compound & symmetry & system & theory & remark & result \\
\hline
amorphous indium gallium zinc oxide with an atomic ratio of In:Ga:Zn = 3:1:1 & - & In atom (bonded to 4 O at 2.02 to 2.11 Å), defect-free, quenched sample 3 & r2SCAN & such values missed their lab check, which had only other elements; a learned potential made the glass & nuclear quadrupole interaction constant C_Q(¹¹⁵In) 221 MHz; quadrupolar asymmetry parameter η$_Q$ 0.43 \\
the gas-phase ligand exchange Pt(MeCp)(CH3)3 + AlH(CH3)2 → PtH(MeCp)(CH3)2 + Al(CH3)3 & - & - & transition-state theory with Eckart tunneling on PW6B95-D3(BJ)//ωB97X-D3(BJ) & not checked against measurements & log10 of the bimolecular rate constant in cm³/(molecule·s) at 100 °C (high-pressure limit) -20.4; log10 of the bimolecular rate constant in cm³/(molecule·s) at 200 °C (high-pressure limit) -19.5; log10 of the bimolecular rate constant in cm³/(molecule·s) at 300 °C (high-pressure limit) -18.9; log10 of the bimolecular rate constant in cm³/(molecule·s) at 400 °C (high-pressure limit) -18.4 \\
hydroxylated α-cristobalite SiO$_2$(101) (single silanols, 4.9 OH/nm²) & - & Zr atom (in Cl3Zr; bonded to 3 Cl, and to 2 O of the surface) of the adsorbed product of the step O-SiMe3* + ZrCl4 → O-ZrCl3* + SiMe3Cl (earlier: SiMe3(NMe2) binds at O-H and loses NMe2 as HNMe2), coverage 0.61 per nm² & r²SCAN ΔSCF on r²SCAN+rVV10 geometries & its lab check passed, but had no case like this; its calibration, in a metal, may not carry over; the product may have lower forms; less sure for a transition metal in a compound & Zr 3d5/2 XPS binding energy referred to the vacuum level of the surface before adsorption and calibrated to a single measured peak 188.46 eV \\
amorphous InGaZnO$_4$ & - & O atom (bonded to 2 Ga and 1 Zn; 3.80 Å from the defect) at interstitial H (charge +1; as a hydroxyl; nearest metals Zn at 2.2 Å, In at 2.5 Å, In at 2.6 Å, Ga at 2.6 Å and In at 2.7 Å) & r2SCAN & such values missed their lab check; a learned potential made the glass & electric quadrupole coupling constant C_Q of the O-17 nucleus 4.67 MHz; quadrupolar asymmetry parameter η$_Q$ 0.22 \\
a Si dangling bond (backed by two N and one O) with added H near the interface of Si4O5N2 on Si(001) & - & 4.1 Å into the amorphous Si4O5N2 from interface 1 & HSE06 & one site in one model; a lower structure may be missing; not checked against measurements & binding energy (positive if bound) relative to interstitial H 4.3 Å into the amorphous Si4O5N2 (Fermi level at the VBM of Si) 1.32 eV; binding energy (positive if bound) relative to interstitial H 4.3 Å into the amorphous Si4O5N2 (Fermi level at mid-gap of Si) 1.88 eV; binding energy (positive if bound) relative to interstitial H 4.3 Å into the amorphous Si4O5N2 (Fermi level at the CBM of Si) 1.50 eV \\
atomic N adsorbed on diamond(100)-(2×1), with one H on each dimer atom & - & coverage 0.99 per nm² & r²SCAN+rVV10 & at best metastable, as a reacted form is lower in r2SCAN+rVV10 & distortion energy of the surface on adsorption 0.00 eV; interaction energy of the deformed adsorbate and surface -0.09 eV; nonlocal dispersion contribution to the adsorption energy -0.06 eV; ΔZPVE upon adsorption 0.01 eV \\
I substituting for one Ir atom 4.6 Å beneath the stepped Ir(211) surface & - & - & rev-vdW-DF2 & this method missed its lab check on pure metals & energy to replace one iridium atom with iodine, referred to gaseous HI less half a molecule of H$_2$ and to solid iridium 4.42 eV \\
monoclinic HfO2 & P21/c & interstitial F next to interstitial H, net spin 0 μB at charge 0 and 1 μB at charge -1 & r2SCAN & one charge is never the lowest (negative U); one charge would lose its carrier to a band & mass-weighted displacement ΔQ between charge states 0 and -1 1.86 amu^½ Å; largest shift in atomic position between the relaxed 0 and -1 charge states 0.15 angstrom \\
a free-standing (111) film of 5 cation layers cut from cubic P-43m ZrO2 & - & with 1 HF taken up on each face per 45 Å² cell & r²SCAN+rVV10 & not checked against measurements; the film left that phase as it relaxed, and what it became depends on the search & average bond length of surface F bonded to 1 cation 1.95 angstrom; mean Bader charge on surface fluorine atoms coordinated to 1 cation -0.73 e; average metal–oxygen bond distance for surface O bonded to 3 cations 2.16 angstrom; average Bader charge on surface O atoms bonded to 3 cations -1.32 e; average metal–oxygen bond distance for surface O bonded to 4 cations 2.23 angstrom; average Bader charge on surface O atoms bonded to 4 cations -1.34 e \\
amorphous indium gallium zinc oxide with an atomic ratio of In:Ga:Zn = 1:3:6 & - & Ga atom (bonded to 4 O; 2.62 Å from the defect) at interstitial H (charge +1; as a hydroxyl; nearest metals Ga at 2.4 Å, Zn at 2.4 Å, Ga at 2.6 Å, In at 2.9 Å and Ga at 3.1 Å) & r2SCAN & such values missed their lab check; a learned potential made the glass & ⁷¹Ga quadrupolar coupling constant C_Q -16.1 MHz; quadrupolar asymmetry parameter η$_Q$ 0.15 \\
cubic Rh & No. 225 & random distribution of Si on the Rh sublattice, 2.9 per 100 lattice sites & PBEsol & - & typical nearest-neighbour Si–Si separation 4.17 angstrom; typical nearest-neighbor distance from Si to Rh 2.60 angstrom; typical nearest-neighbour Rh–Rh separation 2.65 angstrom \\
reaction 7 Al(CH3CH(CH2)CH3)3(g) + Ti(N(CH3)2)4(g) → Al3Ti(s) + 4 Al(CH3CH(CH2)CH3)2(N(CH3)2)(g) + 13/2 CH3CH(CH3)CH3(g) + 13/2 CH3C(CH2)CH3(g) & - & - & RPBE//rev-vdW-DF2 & this method missed its lab check, putting depositions too far uphill & E$_{elec}$(products) − E$_{elec}$(reactants) -3.63 eV; Gibbs free energy change at 200 °C for gaseous reactants and products each at 1 bar -10.14 eV; Gibbs free energy change at 300 °C for gaseous reactants and products each at 1 bar -11.44 eV; Gibbs free energy change at 400 °C for gaseous reactants and products each at 1 bar -12.71 eV \\
gas-phase dissociation CrMe → Cr + CH3 & - & - & r²SCAN-D4//ωB97X-D3(BJ) & not checked against measurements & BDE at 0 K 1.82 eV \\
the aqueous reaction HF + Zn(OH)(OSn(OH)3)(H2O)2 → Sn(OH)4 + ZnF(OH)(H2O)2 & - & undissociated molecules at 1 mol/L in pure water, no explicit solvent & LC-ωPBE-D3(BJ)/SMD//B3LYP-D4 & checked against only a few measurements; the continuum hydrates HF too weakly & reaction Gibbs energy Δ$_r$G at 25 °C -56.8 kJ mol⁻¹ \\
tetragonal BaTiO$_3$ & - & Co$_{\mathrm{Ti}}$ defect, with the pure elements as reservoirs & r²SCAN with HSE06 band edges & the perfect host is probably unstable at 0 K; not checked against measurements & formation energy (E$_F$ = E$_g$/2) 7.33 eV; most stable charge state with the Fermi level at midgap -2 e \\
La in place of Hf at the 180° domain wall on (010) in polar orthorhombic (Pca21) Hf0.5Zr0.5O2 & - & with the tetragonal pattern kept and the polar layers in register, cations ordered in planes that alternate along c, at -2% biaxial strain across the polar axis, charge -1, defect at (0, 0, 0) of the non-polar parent's cell, one defect per 53 Å² of wall, wall moving with oxygen staying in its cation tetrahedron & HSE06 on r²SCAN+rVV10 geometries & not checked against measurements & domain-wall motion barrier without the defect, for the same wall area 0.098 eV \\
InGaZnO4 (R3m) with Nb on 11.1% of the Zn sites (1.4×10²¹ cm⁻³) & - & crystal with Ga and Zn in separate layers, periodic array of neutral dopants, at the undoped r2SCAN lattice, no spin-orbit coupling & TASK on r²SCAN geometries & not checked against measurements & ΔE on doping, lowest split VBM level (majority spin) -0.208 eV; spectral weight of the lowest level of the split valence band edge (majority spin) 72 %; doping-induced shift of the second-lowest level of the split valence band edge (majority spin) 5.695 eV; spectral weight of the second-lowest majority-spin level derived from the valence-band edge 8 % \\
Co & P63/mmc & interstitial O at the prismatic ⟨a⟩ edge dislocation, Burgers vector 1/3⟨11-20⟩, line along [0001], glide plane (1-100), one defect per 8.2 Å of line & r²SCAN on RPBE geometries & this method missed its lab check in other metals; this method wrongly puts fcc cobalt below hcp & dislocation binding energy E$_b$ (E$_b$ > 0 means attraction) 1.15 eV \\
SiHOH* → OH* + SiH* on Mo(110) & - & - & optB88-vdW//rev-vdW-DF2 & the same calculation in rev-vdW-DF2 missed its lab check & forward activation barrier from the adsorbed reactant 0.58 eV \\
reaction CoCp2* → Co(cyclo[CCHCHCHCH])(Cp)* + H* on Al/Co-terminated CoAl(110) & - & - & harmonic transition-state theory on rev-vdW-DF2 & this method missed its lab check on barriers; the program warned about an electronic state & lg(k$_{fwd}$/s⁻¹) at 200 °C 12.8; lg(k$_{fwd}$/s⁻¹) at 300 °C 13.0; lg(k$_{fwd}$/s⁻¹) at 400 °C 13.0 \\
hydroxylated bixbyite In2O3(111), with 3.4 bridging OH per nm² & - & band of the O-H stretch of OH bonded to three In (one mode per cell) at the reacting site before the step O-H* + MoO2Cl2 → O-MoO2Cl* + HCl, 1.8 nm² cell & rev-vdW-DF2 & - & average length of the stretching bonds 0.974 angstrom \\
cubic AlAs & - & I$_{\mathrm{As}}$ defect & HSE06 & a charge may not be stable & zero-phonon line (ZPL) for hole capture at q = +1 1.70 eV; E$_{rel}$ (h⁺ capture at q = +1) 0.56 eV; mean phonon energy ħω for hole capture at q = +1 25 meV; lower bound to the Huang-Rhys S factor for hole capture at a centre in charge state +1 22.8; classical barrier height E$_b$ for nonradiative h⁺ capture at q = +1 0.58 eV; emission peak energy for radiative hole capture in charge state +1 1.14 eV \\
a-Al$_2$O$_3$ (7.2 OH/nm²) & - & O atom (bonded to O and Al of the surface) of reacted atomic O (turned into HO2 (with OH from the slab, on Al)), coverage 0.90 per nm² & r²SCAN ΔSCF on r²SCAN+rVV10 geometries & not checked against measurements; one small patch, and a learned potential made the glass; the surface is metastable, as it has a lower form; other products may be lower & initial-state part of BE(O 1s) − BE(1s of O bonded to 2 H in H$_2$O gas) -0.01 eV \\
R3m phase of InGaZnO$_4$ with tin impurities occupying 4% of the gallium lattice sites (4.9×10²⁰ per cm³) & - & crystal with Ga and Zn in separate layers, periodic array of neutral dopants, at the undoped r2SCAN lattice, no spin-orbit coupling & TASK on r²SCAN geometries & not checked against measurements & doping-induced valence band edge shift (aligned at the host cores) -0.018 eV; VBM spectral weight 98 %; atom-projected weight of Sn at the valence band edge E$_V$ 0.0 %; conduction-band shift ΔE$_c$ relative to the undoped crystal, aligned at the host cores -0.121 eV; fraction of spectral weight preserved at the conduction band edge 97 %; Sn character of the CBM 3.3 % \\
individual Mo adatom on Ta(110) at +3% (tensile) in-plane biaxial strain & - & - & r²SCAN+rVV10 & this method missed its lab check on metal adatoms; the program warned about an electronic state & adatom binding energy relative to the free atom (negative = bound) -4.940 eV \\
CH$_3$CH$_2$O(ads) → CH$_3$CHO(ads) + H(ads) on the Cu(111) surface & - & - & r²SCAN+rVV10//rev-vdW-DF2 & not checked against measurements & ΔE of reaction with adsorbates at infinite separation 0.79 eV \\
wz-AlN with a cation-site Sc concentration of 50% & - & (0001) film at -2% biaxial strain, one quasi-random Al24Sc24N48 cell, uniform polarization reversal through the layered hexagonal structure & r2SCAN & not checked against measurements & barrier height for polarization switching 213.3 meV per formula unit; E$_{reversed}$ − E$_{initial}$ (dopants fixed in place) 2.5 meV per formula unit \\
tetragonal WSi$_2$ (tungsten silicide) & No. 139 & Pt diffusion via vacancies, on W's site, paired with a vacancy of W & r2SCAN & - & Bader charge on Pt at the saddle point -1.43 e; m_Pt at the TS 0.0 μB; V$_{rel}$ (saddle point) 12.1 Å^3; nearest platinum-silicon distance at the transition state 2.48 angstrom; nearest platinum-tungsten distance at the transition state 2.96 angstrom \\
amorphous SiO2 on rutile SnO2(101) & - & O atom (bonded to 2 Si at 1.59 to 1.60 Å with an angle of 142°; 5.5 Å into the amorphous SiO2 from the interface) in a stack & PBEsol ΔSCF on HSE06 geometries & atoms' shifts narrowly missed their lab check; one small model of the interface; includes this model's interface dipole & core-level O 1s binding-energy shift (relative to the mean line inside the rutile SnO2) 1.00 eV; initial-state part of the O 1s shift (relative to the mean line inside the rutile SnO2) -0.88 eV; final-state (screening) part of the O 1s shift (relative to the mean line inside the rutile SnO2) 1.88 eV \\
TiN(111) + 1 ML O (next-layer N sites) + 1/3 ML H (on O) & - & reaction O-H* + Hf(NMe2)4 → O-Hf(NMe2)3* + HNMe2 (with further changes of bonds; Hf(NMe2)4 = tetrakis(dimethylamido)hafnium), 0.93 nm² cell, gas at 10 Pa & transition-state theory on optB88-vdW//r²SCAN+rVV10 & r2SCAN+rVV10 missed its lab check on sticking probabilities; a lower, reacted state exists; an upper limit; no saddle was found & log10 of the reaction probability at 250 °C 0.0 \\
diamond-cubic Ge & - & H$_{\mathrm{i}}$ defect, in the lowest form on its migration path & r2SCAN & this method missed its lab check & lowest principal value of the defect elastic dipole, q = +1, Fermi energy at the valence-band maximum (expansion positive) 4.3 eV; P$_2$ (principal elastic dipole components ordered P$_1$ ≤ P$_2$ ≤ P$_3$, positive = expansive), q = +1, E$_F$ = E$_{VBM}$ 4.3 eV; maximum principal elastic dipole, charge +1, E$_F$ − E$_{VBM}$ = 0 (positive for expansion) 8.5 eV \\
β-Si$_3$N$_4$ & - & N$_{\mathrm{Si}}$ defect, net spin 0 μB at charge -1 and 1 μB at charge -2 & HISS + one-dimensional multiphonon theory with HSE06 coupling & depends on where the coupling is taken; such values missed their lab check badly, and real capture can be far faster & σ$_n$ (direct multiphonon, 300 K, q = -1) 1.8e-24 cm² \\